Computed values

gaseous GeMeF2⁻ (singlet, anion of: difluoro(methyl)germanium) was studied in ωB97X-D3(BJ), where its Ge-C distance equals 2.024 Å, its Ge-F distance (center to ligand) equals 1.841 Å, its C-Ge-F angle equals 94 degrees and its F-Ge-F angle equals 96 degrees.

CCHCHCHCHC/Mo3Si(110) (Si-terminated) was studied in RPBE//rev-vdW-DF2 (remark: the same calculation in rev-vdW-DF2 missed its lab check), where its formation energy (against CH4(g) and H2(g)) equals 9.06 eV.

A surface Zr atom (bonded to 6 O, and to F of the adsorbate; 1.5 Å below the adsorbate-free surface's top heavy atom) beside reacted XeF2 (split into Xe (with no bond to the surface) and 2 × F (on Zr)) on hydroxylated monoclinic ZrO2 (-111) facet with 4.5 μ-OH groups per nm² (0.75 nm⁻² coverage) was studied in HSE06 ΔSCF on r2SCAN+rVV10 geometries (remark: its lab check passed, but had no case like this; other products may be lower; less sure for a transition metal in a compound), where its core-level Zr 3d5/2 binding-energy shift (relative to the substrate's own line) equals -0.13 eV.

Within scalar-relativistic Hartree-Fock, an isolated pair of neutral F and Ga atoms (lowest electronic state found, head-on collision, by centre-of-mass energy) (remark: not checked against measurements) is found to have a distance of closest approach (at 1000 eV) of 0.4081 Å and a distance of closest approach (at 3000 eV) of 0.2652 Å.

the dissociation of adsorbed (CH3)3CNH2 into adsorbed (CH3)3CNH and H on Mo(110) was studied in harmonic transition-state theory on rev-vdW-DF2 (remark: this method missed its lab check on barriers), where its log10 of the forward rate constant in s⁻¹ (200 °C) equals 7.3, its log10 of the forward rate constant in s⁻¹ (300 °C) equals 8.3, its log10 of the forward rate constant in s⁻¹ (400 °C) equals 8.9, its log10 of the backward rate constant in s⁻¹ (300 °C, per site at unit coverages) equals -0.1 and its log10 of the reaction probability per collision from the gas (300 °C) equals 0.0.

gas-phase HCl activation by Ru(CO)4 through oxidative addition to yield RuHCl(CO)4 was studied in ωB97M-V//ωB97X-D3(BJ) (remark: this method missed its lab check on activation energies; part of the path wasn't followed, so the barrier may be higher), where its transition-state enthalpy at 298 K (relative to the separated reactants, singlet path) equals -20.9 kJ/mol.

MeSO3H adsorbed on bare θ-TaN(0001), ending in Ta (coverage 1.12 per nm², intact) was studied in r2SCAN+rVV10 (remark: the surface is metastable, as it has a lower form; at best metastable, as a reacted form is lower in r2SCAN+rVV10), where its net Bader charge on the adsorbate equals -0.28 e and its work function change on adsorption equals -0.52 eV.

Within r²SCAN, interstitial H in amorphous In-Ga oxide (In:Ga = 1:5) (charge -1, as a hydroxyl whose O is bonded to Ga at 1.83 Å, with the next O 1.76 Å from H) (remark: a learned potential made the glass; this method's wavenumbers just missed their lab check) is found to have a harmonic O-H stretch wavenumber of 3325 cm-1, a O-H bond length of 0.983 Å and a Bader charge of H of 0.59 e.